DFT results

SrTiO3 (strontium titanate) (space group P63/mmc, #194), +3.6% biaxial strain in the (0001) plane by DFT (PBEsol) → orientationally averaged effective hole mass (harmonic average) 1.532 m0, mean in-plane stress σ_∥ (positive = tensile) 10.06 GPa
ordered InSe0.75S0.25, 2D form by DFT (PBE) → orientationally averaged effective hole mass (harmonic average) 4.296 m0
Zn3SSeTe (space group Imm2) by TPSS → orientationally averaged effective hole mass (harmonic average) 0.260 m0
ordered Hf0.25Ti0.75O2 (space group P2/m, #10) by DFT (PBEsol) → orientationally averaged effective hole mass (harmonic average) 2.192 m0
YScInN3 (space group P3m1), +3.6% shear strain between [11-20] and [0001] by DFT (PBE) (remark: doubtful) → orientationally averaged effective hole mass (harmonic average) 0.516 m0
WO3 (tungsten trioxide) (space group P1, #1), -0.75% biaxial strain in the (001) plane by BLYP → orientationally averaged effective hole mass (harmonic average) 2.550 m0
ordered Ge0.125Si0.875C (space group P3m1, #156) by DFT (PBEsol) → orientationally averaged effective hole mass (harmonic average) 0.622 m0
ordered Al0.5Ga1.5O3 (space group Cm, #8), +1% biaxial strain in the (010) plane by TPSS → orientationally averaged effective hole mass (harmonic average) 3.304 m0
WSSe, 2D form, +4% uniaxial strain along a shortest lattice vector, other dimensions held by vdW-DF-C09 → orientationally averaged effective hole mass (harmonic average) 2.025 m0, ΔE vs. the undeformed cell 18.57 meV atom⁻¹, uniaxial stress (tension positive) 4.732 N/m
KSrIn3P4 (space group P-43m, #215) by r2SCAN+D3(BJ) (remark: doubtful) → orientationally averaged effective hole mass (harmonic average) 3.972 m0
TiNbNO3 (space group P21, #4), on the lattice of ZrNbNO3 by SCAN (remark: doubtful) → orientationally averaged effective hole mass (harmonic average) 1.523 m0
WCrO6 (space group Pm, #6) by DFT (PBE) → orientationally averaged effective hole mass (harmonic average) 3.520 m0
GeSi2O6 (space group C2, #5) by DFT-LDA (remark: doubtful) → orientationally averaged effective hole mass (harmonic average) 3.402 m0
InAlO3 (space group Imma) by WC → orientationally averaged effective hole mass (harmonic average) 1.672 m0
In2Al3BN6 (space group Cm) by r2SCAN meta-GGA (remark: doubtful) → orientationally averaged effective hole mass (harmonic average) 0.716 m0
InGa3Al2As6 (space group Cm, #8) by DFT (PBEsol) → orientationally averaged effective hole mass (harmonic average) 0.125 m0
AlPN2, 2D form, +0.8% biaxial strain in its plane by DFT (PBE) (remark: doubtful) → orientationally averaged effective hole mass (harmonic average) 1.580 m0
In4GaAl2P7 (space group R3m), -3% uniaxial strain along [0001], other dimensions held by DFT (PBE) → orientationally averaged effective hole mass (harmonic average) 0.251 m0
ordered Cd0.25Zn0.75S0.875Se0.125 (space group Cm, #8) by PBEsol+D3(BJ) → orientationally averaged effective hole mass (harmonic average) 0.467 m0
In2BN3 (space group P63mc) by DFT (PBE) → orientationally averaged effective hole mass (harmonic average) 0.143 m0
Al2B3N4P (space group Cm, #8) by GLLB-SC → orientationally averaged effective hole mass (harmonic average) 0.416 m0
ordered GaTe0.5Se0.25S0.25 (space group P3m1, #156) by DFT-LDA (remark: doubtful: the gap is so narrow that the bands may be inverted) → orientationally averaged effective hole mass (harmonic average) 0.202 m0
InGaO3 II, at 1.5 GPa by r2SCAN meta-GGA → orientationally averaged effective hole mass (harmonic average) 1.596 m0
TaNbO5 (space group Pmc21, #26) by DFT (PBEsol) → orientationally averaged effective hole mass (harmonic average) 1.739 m0